Computed values

According to r²SCAN+rVV10, amorphous Sb19Si18Te63 (remark: a learned potential made the glass) has a harmonic heat capacity at 100 K of 0.171 J/g·K, a harmonic heat capacity at 150 K of 0.194 J/g·K, a harmonic heat capacity at 200 K of 0.207 J/g·K, a harmonic heat capacity at 250 K of 0.214 J/g·K, a harmonic heat capacity at 300 K of 0.218 J/g·K and a harmonic heat capacity at 400 K of 0.223 J/g·K.

At the r²SCAN+rVV10 level, La0.61Si0.2Hf0.14Ta0.05O1.72 glass (remark: a learned potential made the glass) shows a harmonic heat capacity at 500 K of 0.400 J/g·K and a harmonic heat capacity at 600 K of 0.413 J/g·K.

At the r²SCAN+rVV10 level, amorphous Si50K30P20 oxide (remark: a learned potential made the glass) shows a harmonic heat capacity at 500 K of 0.915 J/g·K and a harmonic heat capacity at 600 K of 0.967 J/g·K.

According to r²SCAN+rVV10, Ge38In19Se43 glass (remark: a learned potential made the glass) has a harmonic heat capacity at 100 K of 0.215 J/g·K, a harmonic heat capacity at 150 K of 0.254 J/g·K, a harmonic heat capacity at 200 K of 0.271 J/g·K, a harmonic heat capacity at 250 K of 0.281 J/g·K, a harmonic heat capacity at 300 K of 0.286 J/g·K and a harmonic heat capacity at 400 K of 0.292 J/g·K.

At the r²SCAN+rVV10 level, Zn0.53Sn0.3Si0.17O1.47 glass (remark: a learned potential made the glass) shows a harmonic heat capacity at 500 K of 0.550 J/g·K and a harmonic heat capacity at 600 K of 0.570 J/g·K.

According to r²SCAN+rVV10, Sn0.65In0.2W0.15O2.05 glass (remark: a learned potential made the glass) has a harmonic heat capacity at 500 K of 0.421 J/g·K and a harmonic heat capacity at 600 K of 0.435 J/g·K.

At the r²SCAN+rVV10 level, Si0.83B0.17OxNy glass (N/(N+O) = 0.26) (remark: a learned potential made the glass) shows a harmonic heat capacity at 100 K of 0.231 J/g·K, a harmonic heat capacity at 150 K of 0.384 J/g·K, a harmonic heat capacity at 200 K of 0.519 J/g·K, a harmonic heat capacity at 250 K of 0.636 J/g·K, a harmonic heat capacity at 300 K of 0.736 J/g·K and a harmonic heat capacity at 400 K of 0.891 J/g·K.

According to r²SCAN+rVV10, La0.57Ti0.43O1.715 glass (remark: a learned potential made the glass) has a harmonic heat capacity at 100 K of 0.189 J/g·K, a harmonic heat capacity at 150 K of 0.277 J/g·K, a harmonic heat capacity at 200 K of 0.341 J/g·K, a harmonic heat capacity at 250 K of 0.387 J/g·K, a harmonic heat capacity at 300 K of 0.419 J/g·K and a harmonic heat capacity at 400 K of 0.460 J/g·K.